DFT results

Calculations on Zr substituting for Mo (ZrMo) in MoP2 in Cmc2_1, #36 (1-in-12 replacement) with TM (remark: doubtful: it includes the strain energy of another functional's geometry) yield an energy of substitution of -0.3 eV. Calculations on the HfZn3Zr2(1 1 0) surface in P4/mmm, #123 (11.6 Å thin film) with vdW-DF-C09 (remark: doubtful: it includes the strain energy of another functional's geometry) yield a γ_surf of 2.3 J/m². Calculations on the (10-10) surface of Ti3TaSn2 in P-3m1 (8.1 Å film) with GGA-PBEsol yield a work function of 4.2 eV. With GGA-PBEsol, we obtain for Ga substituting for Al (GaAl) (site 2 of 4) in Al6AsN5 in R3, #146 (1-in-12 replacement) a unit-cell edge length a of 5.647 angstrom, a c of 15.74 angstrom, an average bond length at the dopant site (3 nearest neighbors) of 1.962 angstrom and a ΔV/V (per-atom volumes) of 0.591 %. With HSE, we obtain for Sr4Ca2SnGeTe8 in C2/m an E_mix (ref. Sr2CaSnTe4 and Sr2CaGeTe4, both P2/m) of 2.153 meV atom⁻¹. With r²SCAN, we obtain for Hf6Zr2CN7 in Pmmm a DOS near EF (about ±0.4 eV) of 0.268 states/eV per atom. Calculations on the AmClO(1 0 1) surface in P4/nmm, #129 (10.2 Å thin film) with GGA-PBEsol (remark: doubtful) yield a DOS near EF (about ±0.2 eV) of 1.377 states/eV per atom and a spin polarisation in the vicinity of the Fermi level of 100 %. With r²SCAN, we obtain for In2Al3GaP3As3 in P1 a mean atomic volume of 23 Å³ per atom.